the gas-phase dissociative ionization e⁻ + Rh(CO)3(NO) → Rh(CO)3 + NO⁺ + 2 e⁻
functional: PBE0-D3(BJ)//ωB97X-D3(BJ)
remark: not checked against measurements
thermochemical threshold energy at 0 K: 11.02 eV

the gas-phase ion-pair formation e⁻ + C2HF3 → CHF=CF⁺ + F⁻ + e⁻, parent molecule: trifluoroethylene
functional: CCSD(T)//ωB97X-D3(BJ)
remark: not checked against measurements; a ground state's spin is unsure
thermochemical threshold energy at 0 K: 11.93 eV